Calculations on the oxygen vacancy complexed with hydrogen in the vicinity of the interface of amorphous Al₂O₃ with bixbyite-type In₂O₃(001) (0.0 Å away from interface 1, within the bixbyite In₂O₃) with r2SCAN (remark: one site in one model; shallow levels aren't counted; the passivant doesn't stay bonded at the defect; a nearby site is lower; a lower state of another sort isn't counted) yield a most stable charge state for EF at the bixbyite In₂O₃ VBM of 3 e and an energetically favored defect charge for a Fermi energy at the bottom of the bixbyite In₂O₃ conduction band of 1 e. With r2SCAN + transition-state theory, we obtain for an O vacancy in amorphous Ga-Zn oxide (Ga:Zn = 1:1) (162-atom sample no. 4) (remark: a learned potential made the glass; not checked against measurements; corrected for the glass's own relaxation) a log10 D (cm²/s) at 100 °C, q = +2 of -24.8, a log10 D (cm²/s) at 200 °C, q = +2 of -19.9, a log10 D (cm²/s) at 300 °C, q = +2 of -16.8 and a log10 D (cm²/s) at 400 °C, q = +2 of -14.6. With r2SCAN, we obtain for an O atom (bonded to 2 In and 1 Zn at 1.94 to 2.07 Å) in amorphous phase of In-Ga-Zn-O with 4:1:1 cation stoichiometry (sample 1, generated by quenching, no defect introduced) (remark: such values missed their lab check; a learned potential made the glass) a ¹⁷O quadrupole coupling C_Q (eQV_zz/h) of 1.74 MHz and an electric-field-gradient (EFG) asymmetry η of 0.39. With transition-state theory on optB88-vdW//r2SCAN+rVV10 (no better than guessing on published processes), we obtain for the initial uptake of (cyclopentadienyl)tris(dimethylamido)hafnium after the inhibitor (dimethylamino)trimethylsilane (100 Pa; a layer with a one-molecule gap in each cell wherever it stays) on bare W(110) as against amorphous SiO₂ with 4.1 × 10¹⁴ OH/cm² (at 10 Pa precursor) (remark: r2SCAN+rVV10 missed its lab check on sticking probabilities; first steps on ideal surfaces, not a film's selectivity; one patch of a glass that a learned potential made; the slab has a lower form; this approach missed its lab check on selectivity; uptake on SiO2 is rough; uptake on W(110) may be too high) an orders of magnitude by which uptake on W(110) is faster than on SiO₂ at 150 °C of 0.0 and an orders of magnitude by which uptake on W(110) is faster than on SiO₂ at 250 °C of -0.3. With rev-vdW-DF2//r2SCAN+rVV10, we obtain for adsorbed SnCl₄ on hydroxylated anatase-TiO₂(001), 4.7 terminal OH/nm² (coverage 0.78 × 10¹⁴ cm⁻², molecular state) (remark: not checked against measurements; the real surface's reconstruction is left out) an adsorption energy E_ads (negative = exothermic) of -0.63 eV. With HSE06 (partly with r2SCAN force constants) + T-matrix and Boltzmann transport, we obtain for P-site Bi in zinc-blende indium monophosphide (space group F4̄3m, cubic) (1e20 neutral defects per cm³ at 300 K, in the relaxation time approximation) (remark: the same calculation in r2SCAN missed its lab check) an upper cutoff frequency for 50% of the cumulative phonon thermal conductivity of 1.7 THz and a phonon mean free path at 50% cumulative thermal conductivity of 210 nm. With ωB97M-V//ωB97X-D3(BJ), we obtain for the electron-attachment-induced fragmentation of vapor-phase BCl(OH)₂ into B(OH)₂⁻ and neutral Cl (remark: not checked against measurements) a thermochemical onset at 0 K of 4.73 eV. With rev-vdW-DF2, we obtain for Al(C2H5)2Cl adsorbed on Al/Co-terminated CoAl(110) (remark: this method missed its lab check on binding energies) a ΔG of adsorption at 200 °C and a pressure of 10 Pa, harmonic adsorbate model of -0.41 eV, a ΔG of adsorption at 300 °C and a pressure of 10 Pa, harmonic adsorbate model of -0.12 eV and a ΔG of adsorption at 400 °C and a pressure of 10 Pa, harmonic adsorbate model of 0.16 eV.